Computed values

We ran ωB97X-D3(BJ) on gaseous TaCpCl4⁻ (doublet, anion of: tetrachloro(cyclopentadienyl)tantalum) and found that its minimum Ta–C distance between central atom and ligand is 2.315 Å, its longest centre–ligand distance r_max(Ta–C) is 2.441 Å, its Ta–Cl distance (center to ligand) is 2.424 Å, its smallest ∠(Cl–Ta–Cl) is 83 degrees, its ∠(Cl–Ta–Cl)_max is 140 degrees and its ∠(Cl–Ta–Cp)_min is 109 degrees.